Simulation summary

compound & space group & theory & result \\
\hline
monoclinic AgPSe₃ & #12 & r²SCAN & net moment 0.0 μB/atom \\
NiPd & R-3m & r²SCAN & volume 13 Å³/atom \\